PbP2Te4 (R-3m) was studied in r2SCAN+rVV10 (remark: doubtful), where its conduction-band effective mass equals 0.11 m_e.